Formula & Symmetry & Theory & Result & expt. \\
\hline
orthorhombic NaV2O4 & No. 59 & r²SCAN+U & density 3.76 g/cm³; energy above competing phases 35 meV/atom & - \\
V8O15 & P-1 & r2SCAN & density 4.71 g/cm³; energy above competing phases 1 meV/atom; cohesive energy 6.13 eV/atom; states at Fermi level 0.27 per eV per atom & - \\
hexagonal Au6Hg5 & No. 193 & r2SCAN & density 16.19 g/cm³; energy above competing phases 14 meV/atom; cohesive energy 2.06 eV/atom; states at Fermi level 0.23 per eV per atom & density 16.67 g/cm³ (hexagonal, X-ray density) \\
orthorhombic GdCo3Si2 & No. 74 & r2SCAN & density 8.05 g/cm³; energy above competing phases 31 meV/atom; cohesive energy 5.16 eV/atom; states at Fermi level 0.25 per eV per atom & - \\
hexagonal Sc2CBi & No. 194 & r2SCAN & density 6.86 g/cm³; energy above competing phases -41 meV/atom; cohesive energy 5.27 eV/atom; states at Fermi level 0.28 per eV per atom & - \\
rhombohedral Bi4Te3 & No. 166 & r²SCAN+rVV10 & density 8.24 g/cm³; energy above competing phases 9 meV/atom; cohesive energy 2.72 eV/atom; states at Fermi level 0.04 per eV per atom & Bi4Te3 (pilsenite, R-3m): density 8.45 g/cm³ \\
orthorhombic Sr2BeO3 & No. 64 & r2SCAN & density 4.85 g/cm³; energy above competing phases 15 meV/atom; cohesive energy 5.62 eV/atom & - \\
rhombohedral ZnAlSbTe & No. 160 & r2SCAN & density 4.88 g/cm³; energy above competing phases 9 meV/atom; cohesive energy 2.88 eV/atom & - \\
monoclinic Pd5Te6 & No. 12 & r²SCAN+rVV10 & density 8.42 g/cm³; energy above competing phases 79 meV/atom; cohesive energy 3.65 eV/atom; states at Fermi level 0.63 per eV per atom & - \\
orthorhombic Ta2O5 (tantalum pentoxide) & No. 59 & r2SCAN & density 7.59 g/cm³; energy above competing phases 14 meV/atom; cohesive energy 7.38 eV/atom & Ta2O5 (rhombic): density 8.2 g/cm³, cohesive energy 7.1745 eV per atom (0 K) \\
rhombohedral ordered Hf0.5Zr1.5C & No. 166 & r2SCAN & density 7.66 g/cm³; energy above competing phases 7 meV/atom; cohesive energy 7.20 eV/atom; states at Fermi level 0.30 per eV per atom & - \\
triclinic PdS2Cl6 & No. 2 & rev-vdW-DF2 & density 2.80 g/cm³; energy above competing phases 2 meV/atom & - \\
tetragonal Ba3Ga2O6 & No. 139 & r2SCAN & density 6.33 g/cm³; energy above competing phases 80 meV/atom; cohesive energy 5.16 eV/atom & - \\
hexagonal Hf6PtAl2 & No. 189 & r2SCAN & density 12.09 g/cm³; energy above competing phases -7 meV/atom; cohesive energy 6.19 eV/atom; states at Fermi level 0.70 per eV per atom & - \\
hexagonal Cs6PbSe4 & No. 186 & r²SCAN+rVV10 & density 4.66 g/cm³; energy above competing phases -22 meV/atom; cohesive energy 2.94 eV/atom & - \\
rhombohedral Li3Sc5S8 & No. 166 & r2SCAN & density 2.96 g/cm³; energy above competing phases -5 meV/atom; cohesive energy 5.10 eV/atom; states at Fermi level 0.25 per eV per atom & - \\
rhombohedral Ba2NdSbO6 & No. 148 & r²SCAN+rVV10 & density 6.75 g/cm³; energy above competing phases -95 meV/atom & - \\
cubic MgAuSb & No. 216 & r2SCAN & density 8.40 g/cm³; energy above competing phases -69 meV/atom; cohesive energy 3.03 eV/atom; states at Fermi level 0.13 per eV per atom & - \\
CoSnGe & F-43m & r2SCAN & density 8.13 g/cm³; energy above competing phases 145 meV/atom; cohesive energy 3.88 eV/atom; states at Fermi level 0.48 per eV per atom & - \\
orthorhombic HoScO3 (holmium scandate) & No. 62 & r²SCAN+rVV10 & density 7.14 g/cm³; energy above competing phases 7 meV/atom & - \\
hexagonal LuHgIn & No. 189 & r2SCAN & density 11.50 g/cm³; energy above competing phases 46 meV/atom; states at Fermi level 0.35 per eV per atom & - \\
tetragonal Ga4GeSb2Te & No. 121 & r²SCAN+rVV10 & density 5.48 g/cm³; energy above competing phases 5 meV/atom; cohesive energy 3.23 eV/atom & - \\
orthorhombic Ni5SnAs2 & No. 71 & r2SCAN & density 8.70 g/cm³; energy above competing phases 34 meV/atom; cohesive energy 4.25 eV/atom; states at Fermi level 0.64 per eV per atom & - \\
rhombohedral VRu4Ga3 & No. 166 & r2SCAN & density 10.29 g/cm³; energy above competing phases 8 meV/atom; cohesive energy 5.24 eV/atom; states at Fermi level 0.53 per eV per atom & - \\